Calculated properties

Compound, System, Method, Remark, Energy change from the isolated neutral site and gaseous NH3 to the final state [eV]
normal In-O bond near the interface of a-Al2O3 on a-InGaZnO4, "2.0 Å into the amorphous InGaZnO4 from interface 1, total charge 0, reaction: In-O + NH3 → In-NH2 + H-O", HISS, one path at one site in one model; the bonds that change differ from those named; an end point may not be fully relaxed; the path dips below its end; not checked against measurements, 0.60